compound  theory  remark  atomic adsorption energy with respect to the isolated atom (negative means binding) [eV]
isolated Ge adatom on Cu(100)  DFT-PBEsol  not checked against measurements  -4.588